Computed values

Compound & Symmetry & Case & Functional & DOS near E$_{F}$ (about ±0.4 eV) [states/eV per atom] \\
\hline
HfZr$_{5}$GaBi$_{2}$ & Amm2, #38 & - & rev-vdW-DF2 & 0.472 \\
Na$_{2}$AgPbCl$_{6}$ & R3, #146 & - & DFT (PBEsol) & 0.268 \\
Ni2AuAgSn4 & C2/m & neutral Au-on-Ni antisite, 32-atom cell & hybrid DFT (HSE06) & 0.307 \\
Ti$_{8}$Al$_{4}$C$_{3}$N & P2/m, #10 & neutral V$_{\mathrm{Al}}$ defect (site 2 of 2), 32-atom cell & DFT (r2SCAN) & 0.491 \\